Computed values

Q: What does r²SCAN give for a (100) slab of Sr-In compound Sr₅In (space group P2₁/c) (remark: on (100), with the saddle 0.19 eV below the gas)?
A: The barrier to splitting gaseous N2 in r2SCAN is 0.00 eV.